Simulation summary

crystal & symmetry & theory & remark & ΔH$_{mix}$ relative to Pd$_4$Ni$_5$ (I4/mmm) and Pd$_4$Pt$_5$ (I4/mmm) [meV atom⁻¹] \\
\hline
Pd$_4$Ni$_2$Pt$_3$ & Fmm2 & hybrid DFT (HSE06) & doubtful & -116.2 \\